Simulation summary

At the RPBE on r2SCAN geometries level, vacancy-mediated migration of Ag in hexagonal TaN in P-62m, no. 189 (occupying the Ta lattice site, associated with a missing Ta atom) (remark: not checked against measurements; activation energies built on it missed their lab check) shows a migration barrier Em (∥ [001]) of 3.98 eV, an upper bound on the migration barrier for three-dimensional diffusion of 5.40 eV and a highest transition-state energy among the impurity hops, referenced to the ground-state impurity–vacancy complex of 3.98 eV.

According to GGA-PBEsol, diffusion of the Zr_{Ge}-V_{Ge} complex in rutile GeO2 in P42/mnm, no. 136 (path: the lowest for long-range travel along one line, charge -4) (remark: not checked against measurements) has a migration barrier of 3.01 eV.

According to r2SCAN meta-GGA, vacancy-mediated migration of Na in tetragonal Ti2N in P42/mnm, no. 136 (occupying the Ti lattice site, associated with a missing Ti atom) (remark: not checked against measurements; activation energies built on it missed their lab check) has a migration barrier Em (∥ [001]) of 2.39 eV, an upper bound on the migration barrier for three-dimensional diffusion of 2.67 eV and a highest transition-state energy among the impurity hops, referenced to the ground-state impurity–vacancy complex of 0.83 eV.

According to RPBE, complex of one Hf atom on an Si site and one Si vacancy in orthorhombic HfSi2 in Cmcm, no. 63 (remark: the same calculation in r2SCAN missed its lab check on diffusion in compounds; the path runs obliquely to this direction) has a migration energy along a of 1.26 eV, a Qa (E_f + Em), stoichiometric crystal at 300 °C of 4.88 eV and an activation energy for a-axis migration, measured from the lowest-lying metastable configuration on the path of 1.11 eV.

At the r2SCAN meta-GGA level, migration of the Zn interstitial in cubic NbC in Fm-3m, no. 225 (remark: not checked against measurements) shows a barrier to long-range 3D migration of 2.20 eV and a transition-state solution energy of Zn, highest saddle, vs. elemental bulk Zn of 9.09 eV.

At the PBEsol on r2SCAN geometries level, vacancy-mediated migration of Ag in hexagonal MoP in P-6m2, no. 187 (occupying the Mo lattice site, associated with a missing Mo atom) (remark: not checked against measurements; a structure wasn't relaxed in its final electronic state; activation energies built on it missed their lab check) shows a barrier to migration parallel to the (001) plane of 4.08 eV, an upper bound on the migration barrier for three-dimensional diffusion of 5.71 eV and a highest transition-state energy among the impurity hops, referenced to the ground-state impurity–vacancy complex of 0.63 eV.

According to r2SCAN meta-GGA, vacancy-mediated migration of Fe in trigonal V2N in P-31m, no. 162 (occupying the V lattice site, associated with a missing V atom) (remark: not checked against measurements; activation energies built on it missed their lab check) has a barrier to migration parallel to the (001) plane of 2.54 eV, an upper bound on the migration barrier for three-dimensional diffusion of 2.67 eV and a highest transition-state energy among the impurity hops, referenced to the ground-state impurity–vacancy complex of 1.61 eV.

According to RPBE, diffusion of the Si vacancy along the coincidence interface of B20 CoSi(001) with Ta-terminated WC-type TaN(0001) (lattices matched 8:21 by surface cells, in-plane rotation 0°, TaN lattice strained to fit by -0.5% and -1.5%) (remark: the same calculation in r2SCAN missed its lab check; an idealized interface; not relaxed in its magnetic state; the interface was relaxed in a higher electronic state) has a [100] migration barrier of 1.92 eV, a [010] migration barrier of 1.92 eV, a migration barrier along the easiest direction, referenced to bulk of 1.00 eV and a migration barrier in the easiest direction minus the bulk's, plus the segregation energy of -0.42 eV.

According to RPBE on r2SCAN geometries, vacancy-mediated migration of Si in hexagonal MoC in P-6m2, no. 187 (occupying the C lattice site, associated with a missing C atom) (remark: not checked against measurements; activation energies built on it missed their lab check) has a barrier to migration parallel to the (001) plane of 2.28 eV, an upper bound on the migration barrier for three-dimensional diffusion of 4.81 eV and a highest transition-state energy among the impurity hops, referenced to the ground-state impurity–vacancy complex of 1.67 eV.

According to r2SCAN meta-GGA, Rh migration by the interstitial mechanism in CoSi2 in Fm-3m (remark: not checked against measurements) has a barrier to long-range 3D migration of 2.64 eV and a transition-state solution energy of Rh, highest saddle, vs. elemental bulk Rh of 1.84 eV.

At the r2SCAN meta-GGA level, vacancy-mediated migration of Sn in cubic OsAl in Pm-3m, no. 221 (occupying the Os lattice site, associated with a missing Os atom) (remark: not checked against measurements; an upper bound; activation energies built on it missed their lab check) shows a barrier to long-range 3D migration of 3.13 eV and a highest transition-state energy among the impurity hops, referenced to the ground-state impurity–vacancy complex of 1.73 eV.

According to RPBE, migration of O interstitials along the (111) twin boundary in NiSi with the MnP structure (remark: not checked against measurements) has a [1-10] migration barrier of 1.85 eV and an Ea for in-plane migration perpendicular to [1-10] of 1.85 eV.

At the optB86b-vdW on r2SCAN geometries level, Fe migration by the vacancy mechanism in TaC in Fm-3m (on C's site, paired with a vacancy of C) (remark: not checked against measurements; activation energies built on it missed their lab check) shows a barrier to long-range 3D migration of 2.36 eV and a highest transition-state energy among the impurity hops, referenced to the ground-state impurity–vacancy complex of 1.52 eV.

At the GGA-PBEsol level, diffusion of the interstitial N along the Σ9 (221)[1-10] symmetric tilt grain boundary in CsCl-type NiAl (remark: not checked against measurements) shows a [1-10] migration barrier of 0.69 eV, a [11-4] migration barrier of 1.45 eV, a migration barrier along the easiest direction, referenced to bulk of 0.18 eV and a migration barrier in the easiest direction minus the bulk's, plus the segregation energy of -1.10 eV.

According to r2SCAN meta-GGA, diffusion of the pair of substitutional W and a vacancy on Al sites along the (112)[1-10] symmetric tilt grain boundary in θ-CuAl2 (remark: not checked against measurements; the defect's lowest form includes an antisite, and might come apart; a path might leave an antisite behind; may depend on the cell's width; a lower path may exist) has a [1-10] migration barrier of 2.37 eV, a [11-1] migration barrier of 2.37 eV, a migration barrier along the easiest direction, referenced to bulk of 1.05 eV and a migration barrier in the easiest direction minus the bulk's, plus the segregation energy of -0.20 eV.

At the optB86b-vdW on r2SCAN geometries level, vacancy-mediated migration of vanadium in hexagonal TaB2 in P6/mmm, no. 191 (occupying the Ta lattice site, associated with a missing Ta atom) (remark: not checked against measurements; activation energies built on it missed their lab check) shows a barrier to migration parallel to the (001) plane of 5.53 eV, an upper bound on the migration barrier for three-dimensional diffusion of 8.14 eV and a highest transition-state energy among the impurity hops, referenced to the ground-state impurity–vacancy complex of 4.15 eV.

At the RPBE on r2SCAN geometries level, vacancy-mediated migration of Au in hexagonal Os in P63/mmc, no. 194 (occupying the Os lattice site, associated with a missing Os atom) (remark: not checked against measurements) shows a barrier to migration parallel to the (001) plane of 2.99 eV, an upper bound on the migration barrier for three-dimensional diffusion of 3.20 eV, a highest transition-state energy among the impurity hops, referenced to the ground-state impurity–vacancy complex of 1.66 eV and a solute–vacancy binding energy (positive = attractive) of 0.61 eV.

At the optB86b-vdW on r2SCAN geometries level, migration of the Ag interstitial in hexagonal NbB2 in P6/mmm, no. 191 (remark: not checked against measurements) shows a barrier to migration parallel to the (001) plane of 3.80 eV, an upper bound on the migration barrier for three-dimensional diffusion of 3.85 eV, a transition-state solution energy of Ag, highest saddle, vs. elemental bulk Ag of 13.04 eV, an E_int − E_min, with E_int for the true interstitial and E_min for the lowest-energy form, on a host site of 3.70 eV and a direct interstitial hopping barrier (no intermediate substitutional configuration) of 0.10 eV.

At the r2SCAN meta-GGA level, vacancy-mediated migration of Re in cubic IrAl in Pm-3m, no. 221 (occupying the Al lattice site, associated with a missing Al atom) (remark: not checked against measurements; the ideal crystal is unstable in this method; an upper bound; activation energies built on it missed their lab check) shows a barrier to long-range 3D migration of 3.03 eV and a highest transition-state energy among the impurity hops, referenced to the ground-state impurity–vacancy complex of 2.27 eV.

At the GGA-PBEsol level, diffusion of the pair of substitutional C and a vacancy on N sites along the Σ5 (210)[001] symmetric tilt grain boundary in rock-salt TiN (remark: not checked against measurements) shows a [001] migration barrier of 3.12 eV, a [1-20] migration barrier of 3.48 eV, a migration barrier along the easiest direction, referenced to bulk of -1.30 eV and a migration barrier in the easiest direction minus the bulk's, plus the segregation energy of -1.33 eV.

At the optB86b-vdW on r2SCAN geometries level, Rh migration by the vacancy mechanism in ZrC in Fm-3m (on C's site, paired with a vacancy of C) (remark: not checked against measurements; activation energies built on it missed their lab check) shows a barrier to long-range 3D migration of 2.70 eV and a highest transition-state energy among the impurity hops, referenced to the ground-state impurity–vacancy complex of 1.00 eV.

At the r2SCAN meta-GGA level, vacancy-mediated migration of Na in trigonal Ni2Al3 in P-3m1, no. 164 (occupying the Ni lattice site, associated with a missing Ni atom) (remark: not checked against measurements; an upper bound; activation energies built on it missed their lab check) shows a barrier to migration parallel to the (001) plane of 2.71 eV, an upper bound on the migration barrier for three-dimensional diffusion of 3.53 eV and a highest transition-state energy among the impurity hops, referenced to the ground-state impurity–vacancy complex of 2.00 eV.

According to r2SCAN meta-GGA, Sb migration by the interstitial mechanism in V2AlC in P63/mmc (remark: not checked against measurements) has a barrier to migration parallel to the (001) plane of 1.55 eV, an upper bound on the migration barrier for three-dimensional diffusion of 7.66 eV, a transition-state solution energy of Sb, highest saddle, vs. elemental bulk Sb of 6.04 eV, an E_int − E_min, with E_int for the true interstitial and E_min for the lowest-energy form, on a host site of 1.56 eV and a direct interstitial hopping barrier (no intermediate substitutional configuration) of 5.54 eV.

At the RPBE on r2SCAN geometries level, Mn migration by the interstitial mechanism in HfB2 in P6/mmm (remark: not checked against measurements) shows a barrier to migration parallel to the (001) plane of 1.85 eV, a barrier to long-range 3D migration of 2.18 eV, an E_int − E_min, with E_int for the true interstitial and E_min for the lowest-energy form, on a host site of 1.21 eV and a direct interstitial hopping barrier (no intermediate substitutional configuration) of 0.64 eV.

According to PBEsol on r2SCAN geometries, vacancy-mediated migration of Ca in trigonal Nb2N in P-31m, no. 162 (occupying the Nb lattice site, associated with a missing Nb atom) (remark: not checked against measurements; activation energies built on it missed their lab check) has a barrier to migration parallel to the (001) plane of 3.62 eV, an upper bound on the migration barrier for three-dimensional diffusion of 3.85 eV and a highest transition-state energy among the impurity hops, referenced to the ground-state impurity–vacancy complex of 1.85 eV.

According to r2SCAN meta-GGA, migration of the K interstitial in 3C-SiC in F-43m, no. 216 (path: the lowest for long-range travel, charge +1) (remark: a change of spin could lower the barrier; not checked against measurements) has a migration barrier of 1.57 eV, a volume of migration, defined as +∂Em/∂p of 3.1 Å^3, a lowest slope of migration energy vs. tensile biaxial strain in the (001) plane among hop orientations of -76 meV/%, a biaxial strain sensitivity of the activation energy for migration, (001) plane, tension positive, signed maximum over orientations of -29 meV/%, a lower limit over orientations of the slope of hopping barrier versus tensile strain, uniaxial loading along [110] of -104 meV/% and an upper limit over orientations of the slope of hopping barrier versus tensile strain, uniaxial loading along [110] of 73 meV/%.

According to optB86b-vdW on r2SCAN geometries, Ti migration by the vacancy mechanism in Mo3Al in Pm-3n (on Mo's site, paired with a vacancy of Mo) (remark: not checked against measurements; an upper bound; activation energies built on it missed their lab check) has a barrier to long-range 3D migration of 3.36 eV and a highest transition-state energy among the impurity hops, referenced to the ground-state impurity–vacancy complex of 2.81 eV.

At the HSE06 hybrid DFT level, migration of the Sb interstitial in GaP (path: the lowest for long-range travel, charge -1) (remark: not checked against measurements) shows a migration barrier of 1.78 eV.

At the r2SCAN meta-GGA level, Pt migration by the interstitial mechanism in Ta4N3 in I4/mmm (vacancy-ordered rock-salt structure) (remark: not checked against measurements; the ideal crystal is unstable in this method; a lower path may be missing) shows a barrier to migration parallel to the (001) plane of 3.87 eV, an upper bound on the migration barrier for three-dimensional diffusion of 4.33 eV and a transition-state solution energy of Pt, highest saddle, vs. elemental bulk Pt of 8.51 eV.

According to optB86b-vdW on r2SCAN geometries, vacancy-mediated migration of Ga in hexagonal VN in P-6m2, no. 187 (occupying the N lattice site, associated with a missing N atom) (remark: not checked against measurements; a structure wasn't relaxed in its final electronic state; an upper bound; activation energies built on it missed their lab check) has a barrier to migration parallel to the (001) plane of 3.15 eV, an upper bound on the migration barrier for three-dimensional diffusion of 4.34 eV and a highest transition-state energy among the impurity hops, referenced to the ground-state impurity–vacancy complex of 1.07 eV.

At the PBEsol on r2SCAN geometries level, vacancy-mediated migration of Zn in trigonal Ta2C in P-3m1, no. 164 (occupying the Ta lattice site, associated with a missing Ta atom) (remark: not checked against measurements; activation energies built on it missed their lab check) shows a barrier to migration parallel to the (001) plane of 3.60 eV, an upper bound on the migration barrier for three-dimensional diffusion of 5.53 eV and a highest transition-state energy among the impurity hops, referenced to the ground-state impurity–vacancy complex of 1.57 eV.

At the r2SCAN meta-GGA level, migration of the Fe interstitial in orthorhombic TiSi2 in Cmcm, no. 63 (a < c < b) (remark: not checked against measurements; a structure wasn't relaxed in its final electronic state) shows a migration barrier Em (∥ [100]) of 4.04 eV, an upper bound on the migration barrier within the (010) plane of 4.09 eV, an upper bound on the migration barrier for three-dimensional diffusion of 4.12 eV and a transition-state solution energy of Fe, highest saddle, vs. elemental bulk Fe of 4.43 eV.